Within r2SCAN, NdC3O6H3 (space group R3m) (remark: doubtful) is found to have an electronic density of states near the Fermi level (within about 0.4 eV) of 0.218 states/eV per atom.
Within revPBE, CrN (space group I4/mmm, #139) (-2.4% [110] uniaxial strain) is found to have an electronic density of states near the Fermi level (within about 0.4 eV) of 0.490 states/eV per atom and a maximum site-projected spin moment of 2.397 μB. In the lab, unstrained CrN (orthorhombic, Pnma) shows an ordered moment of 2.4 μB (for Cr).
Mo7NbN8 (space group P3m1, #156) (under uniaxial strain of -3% in the [0001] direction, other dimensions fixed) was studied in PBE, where its electronic density of states near the Fermi level (within about 0.4 eV) equals 0.418 states/eV per atom, its E_strain equals 22.45 meV/atom and its uniaxial stress (+ tensile, − compressive) equals -23.69 GPa.
Within TPSS, AgMg14Sb (space group P-6m2, #187) (under uniaxial strain of +2% in the [0001] direction, other dimensions fixed) is found to have an electronic density of states near the Fermi level (within about 0.4 eV) of 0.387 states/eV per atom.
Sn6Cu5Au (space group C2/m, #12) (+0.5% [100] uniaxial strain) was studied in PBE, where its electronic density of states near the Fermi level (within about 0.4 eV) equals 0.358 states/eV per atom, its E_strain equals 0.117 meV/atom and its uniaxial stress (+ tensile, − compressive) equals 0.344 GPa.
TiCo2 (space group P63/mmc) was studied in WC, where its electronic density of states near the Fermi level (within about 0.4 eV) equals 1.383 states/eV per atom, its spin polarisation near the Fermi level equals -7.53 % and its maximum site-projected spin moment equals 0.448 μB.
Cd3S2Te (space group C2/m, #12) (applied [010]–[100] shear of +1.5%) was studied in LAK, where its electronic density of states near the Fermi level (within about 0.4 eV) equals 0.082 states/eV per atom.
VGe2 (space group Pnma, #62) was studied in LDA, where its electronic density of states near the Fermi level (within about 0.4 eV) equals 0.721 states/eV per atom.
Within r2SCAN, In2Ag9Au (space group Cmmm, #65) (-0.8% [100] uniaxial strain) is found to have an electronic density of states near the Fermi level (within about 0.4 eV) of 0.275 states/eV per atom and a uniaxial stress (+ tensile, − compressive) of -1.041 GPa.
Within LAK, Al4Ti8CN3 (space group P-3m1, #164) is found to have an electronic density of states near the Fermi level (within about 0.4 eV) of 0.411 states/eV per atom.
Within r2SCAN+D3(BJ), In2Ga3AlP6 (space group Cm) (at 3 GPa) (remark: doubtful: the average over energy may be far from the value at the Fermi level itself, and can even change the other way) is found to have an electronic density of states near the Fermi level (within about 0.4 eV) of 0.238 states/eV per atom.
Within rev-vdW-DF2, Ni3Sb2PCl (space group C2, #5) (under uniaxial strain of -3% in the [001] direction, other dimensions fixed) is found to have an electronic density of states near the Fermi level (within about 0.4 eV) of 0.508 states/eV per atom.
ordered Mg7Al0.5Ga0.5 (space group Amm2, #38) was studied in PW91, where its electronic density of states near the Fermi level (within about 0.4 eV) equals 0.380 states/eV per atom.
Hf2ZrNbO8 (space group Amm2) (+0.5% biaxial strain in the (010) plane) was studied in PBEsol (remark: doubtful: the average over energy may be far from the value at the Fermi level itself, and can even change the other way), where its electronic density of states near the Fermi level (within about 0.4 eV) equals 0.304 states/eV per atom.
Ni7IrSi8 (space group Cm, #8) ((001)-plane biaxial strain: +3%) was studied in SCAN, where its electronic density of states near the Fermi level (within about 0.4 eV) equals 0.251 states/eV per atom.
Within PBEsol, Au2Sr3 (space group R-3, #148) (applied [0001]–[11-20] shear of +2.25%) is found to have an electronic density of states near the Fermi level (within about 0.4 eV) of 0.633 states/eV per atom, an E_strain of 0.738 meV/atom and a τ_shear of 0.334 GPa.
Within rev-vdW-DF2, Ta3WSeTe7 (space group Pm, #6) is found to have an electronic density of states near the Fermi level (within about 0.4 eV) of 0.515 states/eV per atom.
Within r2SCAN, MgMn4S6 (space group R-3) is found to have an electronic density of states near the Fermi level (within about 0.4 eV) of 0.485 states/eV per atom, a spin polarisation near the Fermi level of -11.26 % and a maximum site-projected spin moment of 3.822 μB.
HfZr2TaN4 (space group P3m1) (-0.5% biaxial strain in the (0001) plane) was studied in PBE, where its electronic density of states near the Fermi level (within about 0.4 eV) equals 0.328 states/eV per atom, its E_strain equals 1.127 meV/atom and its average in-plane stress (tensile positive) equals -2.927 GPa.
Within PBEsol, VNb4ZrN6 (space group P3m1, #156) is found to have an electronic density of states near the Fermi level (within about 0.4 eV) of 0.531 states/eV per atom.
Within PBE, Sc2YN3 (space group P-3m1, #164) ((0001)-plane biaxial strain: -0.5%) is found to have an electronic density of states near the Fermi level (within about 0.4 eV) of 0.038 states/eV per atom.
W3NbSe8 (space group Imm2, #44) (ε_biax = +2% in the (010) plane, all other strains zero) was studied in GFN1-xTB (tight binding), where its electronic density of states near the Fermi level (within about 0.4 eV) equals 0.306 states/eV per atom, its E_strain equals 8.298 meV/atom and its average in-plane stress (tensile positive) equals 3.347 GPa.
NbHf5C6 (space group C2/m, #12) (ε_biax = +2% in the (001) plane, all other strains zero) was studied in PBE, where its electronic density of states near the Fermi level (within about 0.4 eV) equals 0.190 states/eV per atom, its E_strain equals 18.15 meV/atom and its average in-plane stress (tensile positive) equals 11.42 GPa.
TaSi2C3 (space group P3m1, #156) (ε_biax = +1% in the (11-20) plane, all other strains zero) was studied in PBE, where its electronic density of states near the Fermi level (within about 0.4 eV) equals 0.290 states/eV per atom, its E_strain equals 3.627 meV/atom and its average in-plane stress (tensile positive) equals 4.887 GPa.
Mo3TiCN3 (space group P3m1, #156) ((11-20)-plane biaxial strain: -1.5%) was studied in r2SCAN, where its electronic density of states near the Fermi level (within about 0.4 eV) equals 0.424 states/eV per atom, its E_strain equals 10.72 meV/atom and its average in-plane stress (tensile positive) equals -11.27 GPa.
Within PBEsol, TaIr2WO8 (space group Cmm2) (on the lattice of TaNb2WO8) (remark: doubtful) is found to have an electronic density of states near the Fermi level (within about 0.4 eV) of 0.336 states/eV per atom.
Within PBEsol, TiW3Al2C2 (space group P-6m2) is found to have an electronic density of states near the Fermi level (within about 0.4 eV) of 0.537 states/eV per atom, an energy relative to the P3m1 ordering of 18.16 meV/atom, a Hill-averaged shear modulus GH of 116.9 GPa, an E_VRH of 294.8 GPa and an ω_max(Γ) of the simulation cell of 710.0 cm^-1.
ordered TiS1.4Se0.6 (space group P3m1, #156) was studied in r2SCAN+D3(BJ), where its electronic density of states near the Fermi level (within about 0.4 eV) equals 0.198 states/eV per atom.
Within rev-vdW-DF2, W2Ta4HfC7 (space group R3m, #160) is found to have an electronic density of states near the Fermi level (within about 0.4 eV) of 0.337 states/eV per atom.
Within LDA, AlB5N5P (space group P3m1, #156) is found to have an electronic density of states near the Fermi level (within about 0.4 eV) of 0.267 states/eV per atom.
Within PBEsol, Al8Cu2Ni5Co (space group Cmmm, #65) is found to have an electronic density of states near the Fermi level (within about 0.4 eV) of 0.399 states/eV per atom.
Ta10Ge5Si (space group Fmm2) was studied in PBEsol, where its electronic density of states near the Fermi level (within about 0.4 eV) equals 0.375 states/eV per atom.